Simulation summary

TbSCl (No. 129)
functional: HSE06 hybrid DFT
largest atomic spin magnetic moment: 5.989 Bohr magnetons

LaMnSbO<sub>6</sub> (No. 149)
functional: mBJ
largest atomic spin magnetic moment: 2.565 Bohr magnetons

GdCuO<sub>2</sub> (No. 194), at 1.5 GPa
functional: HSE06 hybrid DFT
largest atomic spin magnetic moment: 6.933 Bohr magnetons

Ca<sub>2</sub>VO<sub>4</sub> (No. 227)
functional: r2SCAN+D3(BJ)-ATM
largest atomic spin magnetic moment: 0.835 Bohr magnetons

Cu2FeGeSe4 (I-42m)
functional: HSE06 hybrid DFT
largest atomic spin magnetic moment: 3.505 Bohr magnetons

AgCuF6 (P312), +3.6% shear strain between [11-20] and [1-100]
functional: WC
remark: doubtful: a missing or small moment may come from starting with too little spin, or none
largest atomic spin magnetic moment: 0.000 Bohr magnetons

MoWF<sub>10</sub> (No. 2)
functional: HSE06 hybrid DFT
largest atomic spin magnetic moment: 0.826 Bohr magnetons

KRhF6 (R-3), at 20 GPa
functional: HSE06 hybrid DFT
largest atomic spin magnetic moment: 1.152 Bohr magnetons

La<sub>2</sub>InFeO<sub>6</sub> (No. 148)
functional: r2SCAN meta-GGA
remark: not the ground state
largest atomic spin magnetic moment: 4.052 Bohr magnetons

CuCd<sub>2</sub>As<sub>2</sub>O<sub>8</sub> (No. 2)
functional: r2SCAN meta-GGA
largest atomic spin magnetic moment: 0.694 Bohr magnetons

NiC<sub>2</sub>N<sub>2</sub>SeS (No. 8)
functional: r2SCAN+SOC
largest atomic spin magnetic moment: 1.436 Bohr magnetons
maximum on-site orbital magnetic moment (absolute value): 0.072 Bohr magnetons

Ca<sub>2</sub>ZrMnO<sub>6</sub> (No. 225)
functional: MS-B86bl
remark: not the ground state
largest atomic spin magnetic moment: 2.717 Bohr magnetons